First-principles data

Crystal; Method; Remark; Bond dissociation energy at 0 K [eV]
the gas-phase dissociation Ni(OMe) → Ni + OCH3; CCSD(T)//ωB97X-D3(BJ); "not checked against measurements; spin-contaminated"; 2.88